Simulation summary

When LiSnN in P6₃mc is calculated with r2SCAN meta-GGA, the net magnetization is 0.00 μB/atom.
When LiMgIn₂ in I4/mmm is calculated with r2SCAN meta-GGA, the net magnetization is 0.00 μB/atom.
We ran r2SCAN meta-GGA on Ge₃SeS₂ in Pnma and found that its net magnetization is 0.00 μB/atom.
When YSBr in Pmmn is calculated with rev-vdW-DF2, the net magnetization is 0.00 μB/atom.
When LaNiO3 in R-3c is calculated with r2SCAN meta-GGA, the net magnetization is 0.20 μB/atom.
We ran r2SCAN+rVV10 on Li2S2 in P63/mmc and found that its net magnetization is 0.00 μB/atom.
We ran r2SCAN meta-GGA on orthorhombic RuB₂ and found that its net magnetization is 0.00 μB/atom.
When SrHgS₂ in C2/m is calculated with DFT (PBEsol), the net magnetization is 0.00 μB/atom.
We ran HSE06 hybrid DFT on NaGeN in P63mc and found that its net magnetization is 0.00 μB/atom.
When Mg₂Ga in I4₁/amd is calculated with r2SCAN meta-GGA, the net magnetization is 0.00 μB/atom.
When K₃TeF in Pm3̄m is calculated with r2SCAN meta-GGA, the net magnetization is 0.00 μB/atom.
We ran r2SCAN meta-GGA on Ag₄PbSI₄ in P6₃mc and found that its net magnetization is 0.00 μB/atom.
We ran HSE06 hybrid DFT on perovskite BaSnO₃ and found that its net magnetization is 0.00 μB/atom.
When BaMg₂Cu₄Ge₂ in P4/mmm is calculated with DFT (PBEsol), the net magnetization is 0.00 μB/atom.
When CaThN2 in R-3m is calculated with r2SCAN meta-GGA, the net magnetization is 0.00 μB/atom.
We ran r2SCAN meta-GGA on TiAl3-type TaGa₃ and found that its net magnetization is 0.00 μB/atom.
We ran r2SCAN meta-GGA on Li₂MgSn in F4̄3m and found that its net magnetization is 0.00 μB/atom.
We ran r2SCAN+rVV10 on Ac₃GaN in Pm3̄m and found that its net magnetization is 0.00 μB/atom.
We ran r2SCAN meta-GGA on ScPt₂Ga in P6₃/mmc and found that its net magnetization is 0.00 μB/atom.
We ran DFT (PBEsol) on Li₂TbGa in Fm3̄m (remark: 4f moments left out) and found that its net magnetization is 0.00 μB/atom.
We ran rev-vdW-DF2 on MgGaF3 in Pm-3m and found that its net magnetization is 0.00 μB/atom.
We ran r2SCAN meta-GGA on Ca2AgSi3 in Fmmm and found that its net magnetization is 0.00 μB/atom.
We ran r2SCAN meta-GGA on PtGa₄ in P4/mmm and found that its net magnetization is 0.00 μB/atom.
When Li₂H(OH) in P4/nmm is calculated with rev-vdW-DF2, the net magnetization is 0.00 μB/atom.
When RbNa₃Mg₄F₁₂ in R3 is calculated with r2SCAN meta-GGA, the net magnetization is 0.00 μB/atom.
We ran DFT (PBE) on YbRh₂Si₂ in I4/mmm and found that its net magnetization is 0.00 μB/atom.
We ran r2SCAN meta-GGA on NaLa₂Zn₅I₂ in R3̄m and found that its net magnetization is 0.00 μB/atom.
We ran r2SCAN meta-GGA on Ba₂Ni₉B₆ in R3̄c and found that its net magnetization is 0.00 μB/atom.
When Li10Hf2MoN8 in C2/m is calculated with r2SCAN meta-GGA, the net magnetization is 0.00 μB/atom.
We ran r2SCAN meta-GGA on Li3Pd2Bi2 in P-4m2 and found that its net magnetization is 0.00 μB/atom.
When GeAsTe in R3̄m is calculated with vdW-DF3-opt2, the net magnetization is 0.00 μB/atom.
When RbGaBr4 in Pnma is calculated with r2SCAN+rVV10, the net magnetization is 0.00 μB/atom.